Calculated properties

formula	space group	system	functional	result	expt.
TiRe2Os	F-43m, cubic	non-spin-polarized	r²SCAN	formation energy per atom -0.15 eV per atom	-
TiO2	Imma	-	HSE06	calculated Eg 4.57 eV	TiO2 (phase not stated): band gap = 3.22 eV